First-principles data

The (114) surface of ZrAl3-type Pd3In (I4/mmm) was studied in RPBE, where its ΔE_ads of undissociated H2S at the RPBE level equals -0.30 eV.
Within RPBE, tetragonal NiRuGa2 (1 1 1) (No. 123) is found to have a ΔE_ads of undissociated H2S at the RPBE level of -0.46 eV.